Computed values

When V substituting for Ti in TiNi4Cu3 in Fmmm (1 in 4) is calculated with BEEF-vdW, the average DOS within approximately ±0.4 eV of the Fermi level is 0.668 states/eV per atom.

We ran HSE06 on Ti2CoIn in C2/m, #12 and found that its average DOS within approximately ±0.2 eV of the Fermi level is 0.574 states/eV per atom.

We ran TM on Cr_Cd in chalcopyrite CdSiP2 (1 in 10) (remark: doubtful: it includes the strain energy of another functional's geometry) and found that its substitution energy E_sub is 0.7 eV.

When Mg_Ag in AgNiTe2 in R-3m, #166 (1 in 7) is calculated with LDA, the average DOS within approximately ±0.4 eV of the Fermi level is 0.591 states/eV per atom.

When Ta4TiV3Fe4 in P2/m, #10 is calculated with PBEsol, the average DOS within approximately ±0.4 eV of the Fermi level is 1.143 states/eV per atom, the G_H is 86.46 GPa, the Young's modulus (Voigt–Reuss–Hill average) is 231.3 GPa, the highest Γ-point phonon frequency of the simulation cell is 405.1 1/cm, the energy of mixing ΔE_mix (reference states: TaVFe and TaTiFe, both in space group Imma) is 5.827 meV atom⁻¹ and the Poisson's ratio ν_H in the Hill approximation is 0.337.

We ran HSE06 on O_N (next to 1 C) in MnC4N6 in P4_2/mnm, #136 (1 in 24) (remark: not the ground state) and found that its cell length a is 7.079 Å, its unit-cell edge length c is 7.502 Å, its average distance from the dopant atom to the nearest neighboring atom is 1.205 Å and its relative change in volume per atom is -1.297 %.

When the Ba3MnN3(0001) surface in P6_3/m, #176 (5.4 Å film) is calculated with r2SCAN, the workfunction is 2.3 eV.

When O_C in La3Rh2C2N3 in I4/mmm, #139 (1 in 10) is calculated with SOGGA (remark: doubtful: it includes the strain energy of another functional's geometry), the substitution energy E_sub is -0.1 eV.